Nb-substituted SnO2 (P42/mnm, Sn-site dopant fraction x = 4.17%, N_Nb = 1.1×10²¹ cm⁻³), without spin-orbit coupling, periodic arrangement of neutral dopant atoms, undoped bulk r2SCAN cell dimensions / TASK on r2SCAN geometries (remark: not checked against measurements; dopant states pin the Fermi level, so the carrier count is an estimate) / mean energy of the minority-spin Nb d level in the conduction band (above the valence band edge) 5.24 eV / bottom of the minority-spin Nb d level in the conduction band (above the valence band edge) 4.76 eV / top of the minority-spin Nb d level in the conduction band (above the valence band edge) 5.64 eV / electron filling of the minority-spin niobium d level within the conduction band 0.0 % / share on Nb of the minority-spin Nb d level in the conduction band 62 %
heavily doped β-Ga2O3 (C2/m) in which Nb occupies 2.5% of the Ga positions (N_Nb = 9.5×10²⁰ cm⁻³), neutral dopant in a periodic supercell, site coordinated by 6 O, undoped r2SCAN lattice parameters, C_s site symmetry, without SOC / TASK on r2SCAN geometries (remark: not checked against measurements; its carriers are neither clearly free nor bound) / mean energy of the minority-spin Nb d level in the conduction band (above the valence band edge) 6.69 eV / bottom of the minority-spin Nb d level in the conduction band (above the valence band edge) 6.35 eV / top of the minority-spin Nb d level in the conduction band (above the valence band edge) 7.13 eV / electron filling of the minority-spin niobium d level within the conduction band 0.0 % / share on Nb of the minority-spin Nb d level in the conduction band 57 %
InGaZnO4:Nb (R3m) at a doping concentration of 7.7×10²⁰ cm⁻³ (6.25% of Zn replaced), gallium and zinc occupying different crystal layers, neutral dopant superlattice, r2SCAN cell parameters of the undoped host, SOC excluded / r²SCAN (remark: not checked against measurements; dopant states pin the Fermi level, so the carrier count is an estimate) / mean energy of the minority-spin Nb d level in the conduction band (above the valence band edge) 4.83 eV / bottom of the minority-spin Nb d level in the conduction band (above the valence band edge) 4.79 eV / top of the minority-spin Nb d level in the conduction band (above the valence band edge) 4.95 eV / electron filling of the minority-spin niobium d level within the conduction band 0.0 % / share on Nb of the minority-spin Nb d level in the conduction band 63 %
SnO2 (P42/mnm) with Nb on 3.12% of the Sn sites (8.6×10²⁰ cm⁻³), periodic array of neutral dopants, at the undoped r2SCAN lattice, no spin-orbit coupling / TASK on r2SCAN geometries (remark: not checked against measurements; dopant states pin the Fermi level, so the carrier count is an estimate) / mean energy of the minority-spin Nb d level in the conduction band (above the valence band edge) 5.32 eV / bottom of the minority-spin Nb d level in the conduction band (above the valence band edge) 4.96 eV / top of the minority-spin Nb d level in the conduction band (above the valence band edge) 5.66 eV / electron filling of the minority-spin niobium d level within the conduction band 0.0 % / share on Nb of the minority-spin Nb d level in the conduction band 62 %
Nb-doped β-Ga2O3 (C2/m, 4.17% of Ga sites substituted, 1.6×10²¹ cm⁻³), neutral dopant in a periodic supercell, site coordinated by 6 O, undoped r2SCAN lattice parameters, C_s site symmetry, without SOC / TASK on r2SCAN geometries (remark: not checked against measurements; dopant states pin the Fermi level, so the carrier count is an estimate) / mean energy of the minority-spin Nb d level in the conduction band (above the valence band edge) 6.84 eV / bottom of the minority-spin Nb d level in the conduction band (above the valence band edge) 6.44 eV / top of the minority-spin Nb d level in the conduction band (above the valence band edge) 7.23 eV / electron filling of the minority-spin niobium d level within the conduction band 0.0 % / share on Nb of the minority-spin Nb d level in the conduction band 60 %
InGaZnO4 (R3m) with Nb on 25% of the In sites (3.1×10²¹ cm⁻³), crystal with Ga and Zn in separate layers, periodic array of neutral dopants, at the undoped r2SCAN lattice, site symmetry 3m, no spin-orbit coupling / LAK on r2SCAN geometries (remark: not checked against measurements; another form is close in energy, and other methods may prefer it; its carriers are neither clearly free nor bound) / mean energy of the minority-spin Nb d level in the conduction band (above the valence band edge) 4.99 eV / bottom of the minority-spin Nb d level in the conduction band (above the valence band edge) 4.44 eV / top of the minority-spin Nb d level in the conduction band (above the valence band edge) 5.78 eV / electron filling of the minority-spin niobium d level within the conduction band 0.0 % / share on Nb of the minority-spin Nb d level in the conduction band 61 %